When Hf₃BN₂ (Immm, orthorhombic) is calculated with linear response in r2SCAN, the electron-phonon mass enhancement parameter λ is 0.42.
We ran r2SCAN+U on ZnNi₂O₄ (I4₁/a, tetragonal) and found that its ΔEf is -1.22 eV/atom.
When ZnAlPS (R3m, rhombohedral) is calculated with HSEsol, the cell volume per atom is 19.7 Å³/atom.
We ran Boltzmann equation in r2SCAN on AgZn₂AlO₄ (I-42m, tetragonal) and found that its wave-like tunneling fraction of the lattice thermal conductivity at 300 K from the Boltzmann transport equation with r2SCAN is 5.21 %, its highest-to-lowest directional ratio of lattice thermal conductivity κl at 300 K obtained by solving the BTE with r2SCAN force constants is 1.24, its smallest eigenvalue of the κL tensor at 300 K (r2SCAN-BTE) is 3.66 W/m·K, its average phonon linewidth-to-frequency ratio at 300 K from the Boltzmann transport equation with r2SCAN is 2.39 % and its average κL (r2SCAN, 300 K) is 4.26 W/m·K.
We ran r2SCAN on Zr₁₀C₉ (C2/c, monoclinic) and found that its shear modulus is 158 GPa and its Young modulus is 377 GPa.
We ran AMSET without the carriers' screening of phonons (r2SCAN's bands fitted to HSE06's, with spin-orbit coupling) on BiCd2O2(AsO4) (Cmc21) and found that its AMSET electron drift mobility at T = 600 K is 2 cm² V⁻¹ s⁻¹, its peak n-type thermoelectric power factor S²σ at 600 K from AMSET is 3.2 μW/(cm K²), its S (AMSET, ne = 10¹⁹ cm⁻³, T = 600 K) is -466 uV/K, its peak n-type ZT at 600 K with an assumed lattice thermal conductivity is 0.17, its AMSET electron mobility along the second-best axis at 600 K is 1 cm² V⁻¹ s⁻¹ and its inverse electron lifetime due to polar phonons in the impurity-free crystal at 600 K is 702.3 per ps.
When Ba₂CaCuV₂F₁₄ (C2/c, monoclinic) is calculated with r2SCAN+U, the bulk modulus B is 57 GPa.
We ran HSE06 with spin-orbit coupling where it matters, at 300 K on RhSbSe (P2₁3, cubic) and found that its electron density-of-states effective mass (HSE06) is 3.13 mₑ.
We ran HSE06 on Ga₂SnTe (I-42d, tetragonal) (temperature: 300) and found that its highest principal lattice thermal conductivity at 300 K from the Peierls–Boltzmann equation with the HSE06 hybrid functional is 8.77 W/m·K, its orientation-averaged phonon thermal conductivity at 300 K excluding phonon-isotope scattering (BTE with the HSE06 hybrid functional) is 8.55 W/m·K, its 4ph share of the total scattering rate of heat-carrying phonons at 300 K (HSE06 phonon BTE) is 11.9 %, its phonon mean free path at which the normalized cumulative κL reaches 0.5 (BTE with HSE06, T = 300 K) is 193.5 nm, its lattice thermal conductivity along the a axis at 300 K from the Boltzmann transport equation with HSE06 is 8.77 W/m·K and its κ_lat along the b axis at 300 K from the phonon Boltzmann equation in HSE06 is 8.77 W/m·K.
When CaCu₂Ga₂ (P4/nmm, tetragonal) is calculated with r2SCAN, the net spin moment is 0.00 μB per atom.
We ran r2SCAN on an Y₂HgO₄(100) slab (Fd-3m, cubic) and found that its surface energy per unit area is 0.84 J/m².
We ran rev-vdW-DF2 on SrSeO3 (P21/m) and found that its volumetric mass density is 4.64 g/cm^3 and its energy relative to the most stable decomposition products is -119 meV per atom.